Computed values

ScBi3O6 (R3) by DFT (LDA) (remark: doubtful) => harmonic mean of the directional hole effective masses 1.438 m_e